DFT results

Formula & Symmetry & Method & Highest longitudinal-optic (LO) polar mode frequency [cm⁻¹] \\
\hline
GeP$_{2}$Sr$_{2}$ & P2$_{1}$/c, No. 14 & r2SCAN and r2SCAN+rVV10 & 407 \\